Simulation summary

| compound | symmetry | case | theory | heat of solution of Ru on Nb's site [eV] | heat of solution of Ru on Nb's site at saturation [eV] | change of volume by one atom of Ru on Nb's site [Å³] |
|---|---|---|---|---|---|---|
| orthorhombic Nb₂Ge (niobium germanide) | Pnma | dilute-limit Ru incorporation | r²SCAN | 0.83 | 1.34 | -4.8 |